- Sn₃(PO₄)F₃ (space group R3, rhombohedral), F_O–O_F double antisite, charge: 0: r²SCAN energy to exchange two nearby atoms 1.41 eV
- Zr3AlC2 MAX phase (space group P63/mmc), Al and Zr on each other's sites, charge: 0: r²SCAN energy to exchange two nearby atoms 3.29 eV
- IrTaO4 (space group I41md), Ir and Ta on each other's sites, charge: 0: r²SCAN energy to exchange two nearby atoms 0.10 eV
- CoNiSi (space group Pnma), Co and Ni on each other's sites, charge: 0: r²SCAN energy to exchange two nearby atoms -0.01 eV
- HfSe3 (space group P21/m), Hf and Se on each other's sites, charge: 0: r2SCAN+rVV10 (remark: ends as another defect, in which an exchanged atom lies far from the site that it was given) energy to exchange two nearby atoms 3.46 eV
- B2 RuAl, Al_Ru–Ru_Al double antisite, charge: 0: r²SCAN energy to exchange two nearby atoms 2.05 eV
- Bi₂Ga₄O₉ (space group Pbam, orthorhombic), Bi_Ga–Ga_Bi double antisite, charge: 0: r²SCAN energy to exchange two nearby atoms 2.18 eV
- Y₃MoO₆ (space group R3̄, rhombohedral), Mo_Y–Y_Mo double antisite, charge: 0: r2SCAN+U energy to exchange two nearby atoms 0.91 eV
- LaNiP (space group P6₃/mmc, hexagonal), La_Ni–Ni_La double antisite, charge: 0: r²SCAN energy to exchange two nearby atoms 5.83 eV
- SrV3O7 (space group Pmmn), Sr and V on each other's sites, charge: 0: r2SCAN+U (remark: ends as another defect, in which an exchanged atom lies far from the site that it was given) energy to exchange two nearby atoms 2.56 eV
- orthorhombic BeSiN2 (space group Pna21), Be and Si on each other's sites, charge: 0: r²SCAN energy to exchange two nearby atoms 1.82 eV
- ordered Cd₀.₅Zn₀.₅Se (space group P4̄m2, tetragonal), Cd_Zn–Zn_Cd double antisite, charge: 0: r2SCAN+rVV10 energy to exchange two nearby atoms -0.05 eV
- Lu4Hf3O12 (space group P-1), Hf and Lu on each other's sites, charge: 0: r²SCAN energy to exchange two nearby atoms 0.23 eV
- YSAG (Y₃Sc₂Al₃O₁₂), Al_Sc–Sc_Al double antisite, charge: 0: r²SCAN energy to exchange two nearby atoms 1.13 eV
- wurtzite AlSb, Al_Sb–Sb_Al double antisite, charge: 0: r2SCAN+rVV10 energy to exchange two nearby atoms 2.67 eV
- Ba₂MgB₆O₁₂ (space group R3̄, rhombohedral), Ba_Mg–Mg_Ba double antisite, charge: 0: r²SCAN energy to exchange two nearby atoms 3.45 eV
- Ti2GaN (space group P63/mmc), Ga and Ti on each other's sites, charge: 0: r²SCAN energy to exchange two nearby atoms 4.08 eV
- BaYCuS₃ (space group Cmcm, orthorhombic), Ba_Y–Y_Ba double antisite, charge: 0: r²SCAN energy to exchange two nearby atoms 2.67 eV
- Zn₂Sc₂O₅ (space group R3m, rhombohedral), Sc_Zn–Zn_Sc double antisite, charge: 0: r²SCAN energy to exchange two nearby atoms -0.91 eV
- Bi₂O₂Se (space group I4/mmm, tetragonal), O_Se–Se_O double antisite, charge: 0: r²SCAN energy to exchange two nearby atoms 3.45 eV
- Al₁₀Ge₂O₁₉ (space group Cmc2₁, orthorhombic), Al_Ge–Ge_Al double antisite, charge: 0: r²SCAN energy to exchange two nearby atoms -1.50 eV
- B-Nb2O5 (space group C2/c), Nb and O on each other's sites, charge: 0: r²SCAN (remark: ends as another defect, in which an exchanged atom lies far from the site that it was given) energy to exchange two nearby atoms 10.72 eV
- Cu2Sb-type MnAlGe (space group P4/nmm), Al and Ge on each other's sites, charge: 0: r²SCAN energy to exchange two nearby atoms 0.58 eV
- SrAl₂Ge₂ (space group P3̄m1, trigonal), Al_Ge–Ge_Al double antisite, charge: 0: r²SCAN energy to exchange two nearby atoms 2.22 eV
- TaW (space group Fd3̄m, cubic), Ta_W–W_Ta double antisite, charge: 0: r²SCAN energy to exchange two nearby atoms -0.07 eV
- NbNiTe₅ (space group Cmcm, orthorhombic), Nb_Ni–Ni_Nb double antisite, charge: 0: r2SCAN+rVV10 energy to exchange two nearby atoms 2.45 eV
- LaMgCu₂ (space group P6₃/mmc, hexagonal), Cu_Mg–Mg_Cu double antisite, charge: 0: r²SCAN energy to exchange two nearby atoms 0.57 eV
- Mn₃ZnC (space group Pm3̄m, cubic), Mn_Zn–Zn_Mn double antisite, charge: 0: r²SCAN energy to exchange two nearby atoms 1.30 eV
- Ba₅Ta₂O₁₀ (space group Cmc2₁, orthorhombic), Ba_Ta–Ta_Ba double antisite, charge: 0: r²SCAN (remark: Another defect let the crystal relax to a form that is 3 meV per atom lower, so the crystal is unstable at 0 K) energy to exchange two nearby atoms 1.28 eV
- ordered Hf₀.₂₅Zr₀.₇₅O₂ (space group I4̄2m, tetragonal), Hf_Zr–Zr_Hf double antisite, charge: 0: r²SCAN energy to exchange two nearby atoms 0.00 eV
- CaCuSi4O10 (space group P4/ncc), Ca and Cu on each other's sites, charge: 0: r²SCAN energy to exchange two nearby atoms 2.18 eV
- NdZn₁₁ (space group I4₁/amd, tetragonal), Nd_Zn–Zn_Nd double antisite, charge: 0: r²SCAN (remark: ends as another defect, in which an exchanged atom lies far from the site that it was given) energy to exchange two nearby atoms 3.50 eV